DFT results

Calculations on Au1 Cd2 (I4/mcm, no. 140) with AM05 yield a density of states within about 0.2 eV of the Fermi energy of 0.345 states/eV per atom.
With PBE0@PBE, we obtain for F6 In1 Li1 Tl2 (Fm-3m, no. 225) (+2% uniaxial strain along [001], other dimensions held) a calculated minimum direct band gap of 6.044 eV.